Calculated properties

PET-OMat-S (machine-learned potential) gives Mg3CdIr4Rh4Al4 (P-43m) a heat of formation of -0.66 eV atom⁻¹.

DFT-PBEsol predicts that rhombohedral NiSrH₆ (R3̄m) (remark: without LO-TO splitting) has a maximum zone-center phonon frequency (no LO-TO splitting) of 1991 1/cm.